## GaIn₃P₃As (Cm, monoclinic)
r2SCAN results
cell parameter a: 15.29 Å
lattice parameter b: 4.126 Å
c-axis length: 7.148 Å